cubic Sc3MgO (Pm-3m)
functional: GGA-PBEsol
D(E) averaged from about 0.2 eV below to about 0.2 eV above E_F: 0.558 states/eV per atom
Hill shear modulus: 66.48 GPa
E_Hill: 160.5 GPa
c11: 163.8 GPa
c12: 54.99 GPa
c44: 76.03 GPa

hexagonal In3PtRh2Mg3 (P-62m)
functional: HSE
D(E) averaged from about 0.2 eV below to about 0.2 eV above E_F: 0.344 states/eV per atom

Hf2ZrVN4 (Pmmm), on the lattice of Hf2ZrTiN4
functional: HSE
D(E) averaged from about 0.2 eV below to about 0.2 eV above E_F: 0.186 states/eV per atom
spin polarization near E_F: -13.26 %
highest spin magnetic moment among all atomic sites: 2.088 Bohr magnetons

tetragonal AgZrNb (I4mm), lattice parameters set to HfZrAg values
functional: r2SCAN+SOC
D(E) averaged from about 0.2 eV below to about 0.2 eV above E_F: 1.452 states/eV per atom
mean magnitude of the group velocity on the Fermi surface: 2.445 10⁵ m/s

Cu3Au-type Pt3Hf
functional: GGA-PBEsol
D(E) averaged from about 0.2 eV below to about 0.2 eV above E_F: 0.062 states/eV per atom

alpha-Sn (Fd-3m), +1% biaxial strain in the (110) plane
functional: r²SCAN
D(E) averaged from about 0.2 eV below to about 0.2 eV above E_F: 0.038 states/eV per atom
E_strained − E_unstrained: 1.967 meV/atom
mean in-plane normal stress in the tension-positive convention: 0.851 GPa

trigonal Cd3STe2 (P-3m1), lattice parameters set to Ca3STe2 values
functional: vdW-DF-cx
D(E) averaged from about 0.2 eV below to about 0.2 eV above E_F: 0.402 states/eV per atom

cubic Cu3AsS4 (P-43m), biaxial ε_∥ = +2.4%, (001) plane
functional: r²SCAN
D(E) averaged from about 0.2 eV below to about 0.2 eV above E_F: 0.304 states/eV per atom
E_strained − E_unstrained: 5.663 meV/atom
mean in-plane normal stress in the tension-positive convention: 1.988 GPa

tetragonal MnScAsO (P4/nmm), biaxial ε_∥ = +1%, (001) plane
functional: r2SCAN+rVV10
D(E) averaged from about 0.2 eV below to about 0.2 eV above E_F: 0.485 states/eV per atom
spin polarization near E_F: 21.63 %
highest spin magnetic moment among all atomic sites: 3.431 Bohr magnetons
E_strained − E_unstrained: 1.455 meV/atom
mean in-plane normal stress in the tension-positive convention: 1.619 GPa

cubic InPd3 (Pm-3m)
functional: HSE
D(E) averaged from about 0.2 eV below to about 0.2 eV above E_F: 0.449 states/eV per atom
mean magnitude of the group velocity on the Fermi surface: 5.229 10⁵ m/s

orthorhombic In3Zr5 (Cmmm)
functional: r²SCAN
D(E) averaged from about 0.2 eV below to about 0.2 eV above E_F: 0.844 states/eV per atom

rhombohedral HgZrTe2 (R-3m)
functional: WC
D(E) averaged from about 0.2 eV below to about 0.2 eV above E_F: 0.241 states/eV per atom
mean magnitude of the group velocity on the Fermi surface: 4.210 10⁵ m/s